- RuAl(110) with 4.0 Br per nm² on the terrace, etch step *AlBr + *Br → AlBr2(g) (the Al is an adatom, and takes Br from the terrace), surface area of 1.00 nm² per cell: RPBE//r²SCAN+rVV10 (remark: not checked against measurements; its electronic state is in doubt; other bonds change too; r2SCAN+rVV10's magnetism here may be an artefact; the open-shell product is less sure; the saddle may be that of another motion) Ea,overall (largest rise from any state to a later one, incl. desorption) 2.91 eV
- diamond-cubic Ge [Fd-3m], Mo on Ge's site, neutral, 2 unpaired electrons, 1e20 defects/cm³: HSE06 (partly with r²SCAN force constants) + T-matrix and Boltzmann transport (remark: the same calculation in r2SCAN missed its lab check; leaves out scattering by the defect's spin or reorientation; from a small supercell, whose images affect the defect strongly) LTC at 300 K with the defect modelled solely by its mass difference ΔM 63.9 W m-1 K-1, κL (300 K, defect IFC perturbation only) 44.0 W m-1 K-1
- the gas-phase dissociative electron attachment e⁻ + BMe(NMe2) → B(NMe2) + CH3⁻: ωB97M-V//ωB97X-D3(BJ) (remark: not checked against measurements) 0 K thermochemical limit for the reaction 2.76 eV
- amorphous SiO2 surface with an OH density of 4.1 nm⁻², reaction O-H* + HfCl4 → O-HfCl3* + HCl at a full inhibitor layer of butyl(dimethylamino)dimethylsilane (bound by SiMe2(nBu)(NMe2) + H* → SiC6H15* + C2H7N; 2.1 per nm²), less one molecule per cell,, A = 1.45 nm² per cell: HSE06-D3(BJ)//r²SCAN+rVV10 (remark: not checked against measurements; one patch of a glass that a learned potential made; the slab has a lower form) ΔE‡ relative to the separated reactants -0.44 eV, activation energy Ea referenced to the adsorbed state 0.61 eV, change in transition-state energy on inhibition, inhibited minus uninhibited, most favourable site on each surface 0.29 eV, ΔE_rxn (separated reactants → adsorbed products) -0.80 eV, overall reaction energy, separated reactants to separated products -0.50 eV
- a-In-Zn-O (cation ratio In:Zn = 1:1), Zn atom (bonded to 4 O at 1.87 to 2.19 Å), defect-free, melt-quenched sample 1: r2SCAN (remark: such values missed their lab check; a learned potential made the glass) ⁶⁷Zn quadrupolar coupling constant C_Q -33.8 MHz, EFG tensor asymmetry 0.45
- diamond cubic Si, aluminum–vacancy pair (Al_Si–V_Si), charge 0, spin 1/2, about C2h symmetry, nucleus: Al with 6 Si at 2.75 to 2.80 Å, part of the defect, 2.75 Å from the atom with the most spin: r²SCAN on HSE06 geometries (remark: sensitive to the k-mesh) quadrupole coupling constant CQ(²⁷Al) 1.97 MHz, local spin population from Voronoi analysis 0.000 electrons
- (Ga, Ta) co-doped monoclinic Hf0.5Zr0.5O2 (P21/c) with 6.25% Ga and 6.25% Ta on the cation sites, zero stress, one Hf14Zr14Ga2Ta2O64 special quasirandom structure (SQS): r²SCAN+rVV10 effective coordination number of Ta 6.6, average bond length of Ta 2.039 Å, effective coordination number of O 3.4, average bond length of O 2.116 Å
- Gd-doped wurtzite GaN with Gd on 16.7% of cation sites, (0001) film, -2% biaxial strain, one Ga40Gd8N48 SQS: r²SCAN+rVV10 (remark: not checked against measurements) κ⊥ (static, perpendicular to c, fixed strain) 10.53, ε∥(0) for E ∥ c at fixed strain 12.09
- 2H-WS2 [P63/mmc], Cl on S's site, 2H polytype, at the measured lattice, charge +1, atom: S with 3 W at 2.40 Å, 3.2 Å from the defect: PBEsol ΔSCF on r²SCAN geometries (remark: such values missed their lab check, which had only other elements) change in sulfur 2p binding energy from its perfect-crystal value 0.51 eV
- Rh(C2H5)(PF3)2 adsorbed on Rh(111): rev-vdW-DF2 (remark: some starts fell apart, so it may be short-lived) shortest bond from adsorbate Rh to surface Rh 2.50 Å, shortest interfacial P–Rh bond, adsorbate P to surface Rh 2.18 Å, intramolecular Rh–C bond length of the adsorbed species 2.09 Å, C-C bond length of the adsorbed species 1.51 Å, maximum Rh-P bond length within the adsorbate 2.60 Å, maximum F-P bond length within the adsorbate 1.62 Å
- a-InGaZnO4 (low density, 5.53 g/cc), O atom (bonded to 3 Ga; to 4 Ga without the defect; 2.17 Å from the defect) at an O vacancy holding one H (charge +1; as H on metal; the missing O was bonded to 3 Ga and 1 Zn; nearest metals Ga at 2.1 Å, Zn at 2.2 Å, Ga at 2.4 Å, Ga at 2.5 Å and Ga at 3.1 Å): LAK on r²SCAN geometries (remark: such values missed their lab check; a learned potential made the glass; the structure isn't a minimum in HSE06) ¹⁷O quadrupolar coupling constant C_Q 5.78 MHz
- non-crystalline SiO2 with 1 mol of OH per 6 mol of Si (simulation cell Si36O75H6), reaction Si-O + HCl → Si-Cl + H-O of one molecule with one Si-O bond, one bond selected for low ETS, r = 1.64 Å, CN(attacked Si) = 4 O, CN(leaving O) = 2 Si, θ(Si–O–Si) = 125°: PBE0-D3(BJ) on r²SCAN+rVV10 geometries (remark: the glass is a bond-switching model; the highest of 2 saddles; a higher saddle may lie on the way) calculated Γ-point band gap of the cell at the transition state 7.02 eV
- isomerization of cyclic CCCHCHCH(ads) to CCHCHCHC(ads) over Al/Co-terminated CoAl (110): harmonic transition-state theory on optB88-vdW//rev-vdW-DF2 (remark: the same calculation in rev-vdW-DF2 missed its lab check on barriers) log10 k_fwd (s⁻¹) at 200 °C 8.1, log10 k_fwd (s⁻¹) at 300 °C 8.9, log10 k_fwd (s⁻¹) at 400 °C 9.5, log₁₀ of the backward rate constant kb (s⁻¹) at 300 °C -1.1
- V_O defect in amorphous In-Ga-Zn oxide, In/Ga/Zn = 1/2/1, Δμ = 0 relative to ½O2, EF = CBM, sample 2 with 171 atoms: HSE06 (relaxed in HSE06) (remark: a learned potential made the glass; not checked against measurements; corrected for the glass's own relaxation) defect formation energy at the lowest-energy site, q = +2 2.18 eV
- the gas-phase reaction Rh(Me-amd)3 → Rh(Me-amd)2 + Me-amd, Me-amd: N,N'-dimethylacetamidinato: PBE0-D3(BJ) d(Rh-N) to the leaving ligand in the reactant 2.051 Å, total Wiberg-Mayer bond order to the leaving ligand 0.88, Σq_Bader over the atoms of the leaving ligand, reactant state -0.41 e, vertical bond dissociation energy, electronic energy only 434 kJ/mol
- diamond (C), substitutional molybdenum impurity (Mo_C), total spin moment of 1 μB in the +1 charge state and 2 μB in the 0 charge state: HISS (remark: this method missed its lab check) (+/0) CTL above the VBM 1.06 eV, (+/0) CTL below the CBM 4.96 eV
- nickel silicide NiSi [Pnma], interstitial manganese (Mn_i): PBEsol on r²SCAN geometries (remark: not checked against measurements; it pushes an atom of Ni off its site) Mn defect formation energy (reference: elemental bulk Mn) 1.15 eV
- the aqueous cleavage of the Si-O bond of Si(OSiH3)2(CH3)-OSiH3 (a cluster model of a low-k organosilicate) by water (helped by NH3), 3 further explicit waters, etchant at 1 mol/L, associative path: LC-ωPBE-D3(BJ)/SMD//B3LYP-D4 (remark: this method missed its lab check; the change with temperature is unreliable) log10 of the pseudo-first-order Eyring rate constant per bond in s⁻¹ at 80 °C and 1 mol/L etchant -0.3
- amorphous SiO2 between Ru(0001) electrodes with 1.1 more O per nm², Si atom (bonded to 3 O at 1.60 to 1.62 Å and 1 F at 1.61 Å; bonded to the added F; 2.9 Å into the amorphous SiO2 from the electrode's outer plane) at F on O's site (2.4 Å into the amorphous SiO2 from the electrode's outer plane) in a stack: r2SCAN (remark: one small model of the interface) Si Bader charge (ground state) 3.36 e, electron gain on the core-hole atom in bands within about 1 eV of the Fermi level 0.02
- cubic Sc2O3 [Ia-3], C on Sc's site, on the 24d site with 6 O neighbours at a mean 2.12 Å: r²SCAN with HSE06 band edges (remark: this method missed its lab check on levels) ZPL position for hole capture by a center of charge -1 3.58 eV, relaxation energy for hole capture in charge state -1 1.51 eV, mean phonon energy Eph for capture of a hole by the -1 charge state 89 meV, crossing-point barrier for nonradiative multiphonon hole capture by the center in charge state -1 0.70 eV, spectral width of the emission at T = 300 K (h⁺ capture, initial q = -1) 0.89 eV
- amorphous WO3, OH coverage 4.1 nm⁻² (native WOx model), reaction Ru(dmbd)(CO)3 → C9H9O3Ru* + H* (by C-H scission; Ru(dmbd)(CO)3 = tricarbonyl(2,3-dimethylbutadiene)ruthenium), supercell area 1.46 nm², p_gas = 10 Pa: transition-state theory on optB88-vdW//r²SCAN+rVV10 (remark: r2SCAN+rVV10 missed its lab check on sticking probabilities; one patch of a glass that a learned potential made; the product can fall back, so it assumes a further step that takes 1 s; with estimated vibrations) log10 of the net rate per site in s⁻¹ at 150 °C, for this reaction in the absence of competing ones -24.0, log10 of the net rate per site in s⁻¹ at 250 °C, for this reaction in the absence of competing ones -22.3, log10 of the net rate per site in s⁻¹ at 350 °C, for this reaction in the absence of competing ones -21.2, log10 of the net rate per site in s⁻¹ at 450 °C, for this reaction in the absence of competing ones -20.3
- adsorbate-free Cu2O(111), ordered monolayer of the sulfonic acid C12H26O3S (R-SO3H → RSO3* + H*, R = dodecyl, H* on a surface anion), 3.23 molecules/nm², 1 per cell: rev-vdW-DF2 (remark: this kind of calculation missed its lab check; a non-stoichiometric surface may be more stable; includes a rearrangement of the surface) molecular layer thickness, taken as the vertical distance from the uncoated surface's top atom to the layer's top atom, H not counted 11.9 Å
- second transition state in the aqueous cleavage of the Si-Ge bond of Si(GeH3)(OH)2-GeH3 (a cluster model of SiGe) by HF with acetic acid, 3 further explicit waters, etchant at 1 mol/L, its parts already together, associative path; at this point: Si-Ge breaks: ωB97M-V/SMD//B3LYP-D4 bond order (Wiberg) of the Si–Ge linkage to the departing fragment 0.27, charge of the central Si in Knizia's intrinsic atomic orbital scheme 1.51 e, leaving-germanium IAO charge -0.34 e
- 4H-SiC [P6_3mc], arsenic replacing silicon next to nitrogen replacing carbon (As_Si–N_C), 4H polytype, charge +1, spin 1/2, on the hexagonal site of C and the quasi-cubic site of Si, about Cs symmetry, nucleus: Si with 4 C at 1.88 Å, 3.03 Å from the atom with the most spin: HSE06 (remark: the isotropic part lacks core polarization) A_iso(²⁹Si) -18.8 MHz, silicon-29 dipolar hyperfine coupling constant (A∥ − A_iso)/2 -1.90 MHz
- intermediate of the gas-phase ligand exchange MoH2Cp2 + AlCl3 → MoH2CpCl + AlCpCl2, singlet state, after bond formation but before bond cleavage: ωB97X-D3(BJ) length of the Mo–C bond that is cleaved in the reaction 2.24 Å, Mayer bond order of the Mo–C bond broken in the reaction 2.60, length of the Al–Cl bond that is cleaved in the reaction 2.24 Å, Mayer bond order of the Al–Cl bond broken in the reaction 0.67, molybdenum–chlorine distance for the bond that the reaction forms 2.56 Å, Mayer bond index of the Mo-Cl bond that the reaction creates 0.58
- AgCl2⁻ (aq), linear coordination, spin singlet: B3LYP-D4/C-PCM with no outer waters highest vibrational wavenumber in the harmonic approximation 305 cm^-1
- MoF6 adsorbed on the W(110)(2×1)-O surface with O in threefold hollows at 1/2 ML, intact molecule, surface coverage 0.88 nm^-2: r²SCAN+rVV10 (remark: at best metastable, as a reacted form is lower in r2SCAN+rVV10) closest bonding distance of adsorbate F to surface W 2.13 Å, largest change in d(Mo–F) from the free to the adsorbed molecule 0.255 Å
- V_O defect in the interface region of a-SiO2 on a-InGaZnO4, d = 1.5 Å from interface 2 into a-SiO2, local coordination 2 × Si: HSE06 (remark: one site in one model; one charge is only metastable; includes a wider rearrangement of the stack; not converged with the cell's size; this method missed its lab check; includes rebonding) mass-weighted displacement ΔQ between charge states +2 and +1 26.2 amu^½ Å
- monoclinic HfO2, magnesium replacing hafnium (Mg_Hf), -2 charge state, 1 × 10²⁰ defects per cm³, at 300 K within the relaxation time approximation, excluding scattering by free carriers: r²SCAN + T-matrix and Boltzmann transport (remark: this method missed its lab check on dopants that give free carriers; the defect's scattering is probably a little low; the host's anharmonic force constants fit less well than usual) phonon frequency at 50% cumulative lattice thermal conductivity 2.2 THz, phonon mean-free-path threshold below which 50% of heat conduction occurs 37 nm
- the reaction CH3CH(CH3)CH3* → CH3CH(CH2)CH3* + H* on Al/Ni-terminated NiAl(110): r²SCAN+rVV10//rev-vdW-DF2 (remark: not checked against measurements) ΔE_rxn (species adsorbed separately) 0.57 eV
- amorphous 3:1:1 indium-gallium-zinc oxide, In atom (bonded to 6 O at 2.10 to 2.34 Å), defect-free, melt-quenched sample 3: r²SCAN with semicore states (remark: such values missed their lab check, which had only other elements; a learned potential made the glass; the sign means little, as η is near 1) ¹¹⁵In C_Q -162 MHz
- water-induced Nb–O bond scission in aqueous NbO(OH)2-ONbO(OH)2 (a molecular model of Nb2O5), +3 explicit H2O, pure H2O, hydrolysis: LC-ωPBE-D3(BJ)/SMD//B3LYP-D4 (remark: this method missed its lab check; the metal has fewer neighbors than in many solids, so may react far more easily than its film; the metal may hold too few waters; ωB97M-V's barriers on metals are below measured ones; forms with a further bridge, which can be much lower, were left out) largest free energy barrier at 25 °C measured from the reactants or any preceding minimum 49.2 kJ/mol, log10 of the per-bond transition state theory rate in s⁻¹ at 25 °C in pure H2O 4.2